Computed values

According to r2SCAN with HSE06 band edges, O vacancy in SrCa(CO3)2 (space group Pmc21) (site 2b at 0.5 0.15 0.88, in the growth that favours it most) has a formation energy with Fermi level at valence band top (charge +2) of -2.74 eV, a formation energy with Fermi level at valence band top (charge +1) of -0.66 eV, a formation energy with Fermi level at valence band top (charge 0) of 2.02 eV, a formation energy with Fermi level at valence band top (charge -1) of 7.77 eV and a formation energy with Fermi level at valence band top (charge -2) of 14.30 eV. According to r2SCAN with HSE06 band edges, a missing oxygen atom in orthorhombic PbUO₂(SeO₃)₂ (space group No. 26) (site 4c at 0.35 0.35 0.61, in the growth that favours it most) (remark: further charges may be stable) has a formation energy with Fermi level at valence band top (charge +2) of -2.62 eV, a formation energy with Fermi level at valence band top (charge +1) of -0.73 eV and a formation energy with Fermi level at valence band top (charge 0) of 1.13 eV. At the r2SCAN with HSE06 band edges level, interstitial Se in β-Ga2Se3 (space group Cc) (in the growth that favours it most) (remark: further charges may be stable) shows a formation energy with Fermi level at valence band top (charge +2) of 0.81 eV, a formation energy with Fermi level at valence band top (charge +1) of 1.25 eV, a formation energy with Fermi level at valence band top (charge 0) of 1.78 eV and a formation energy with Fermi level at valence band top (charge -2) of 5.76 eV. At the r2SCAN with HSE06 band edges level, a missing selenium atom in tetragonal Ag₂AlBSe₄ (space group No. 82) (in the growth that favours it most) shows a formation energy with Fermi level at valence band top (charge +2) of 1.04 eV, a formation energy with Fermi level at valence band top (charge +1) of 2.34 eV, a formation energy with Fermi level at valence band top (charge 0) of 2.38 eV, a formation energy with Fermi level at valence band top (charge -1) of 4.08 eV, a formation energy with Fermi level at valence band top (charge -2) of 6.35 eV and a formation energy with Fermi level at valence band top (charge -3) of 9.40 eV.